First-principles data

Compound	Symmetry	System	Theory	Remark	ΔHf [eV atom⁻¹]
AgAlSeSO8	Cm	-	HSE06	-	-1.42
P2 Pb1 Se6 Sn2	P-3	-	MS2	doubtful: it includes the strain energy of another functional's geometry	-0.20
lanthanum indium oxide	Imma	-	r²SCAN	-	-2.82
AgRa2ReS2O4	I4/mmm	-	OFR2	-	-1.57
Al2 As6 Ga1 In3	Cm	-	PBEsol	-	-0.28
Mg2Zn3S4Se	Cm	-	OFR2	doubtful: it includes the strain energy of another functional's geometry	-1.10
Pt1 Te6 V2	C2/m	2D sheet, 1 monolayer	PBEsol	doubtful: it includes the strain energy of another functional's geometry	-0.22
distorted perovskite calcium hafnium sulfide	-	-	PBEsol	-	-1.83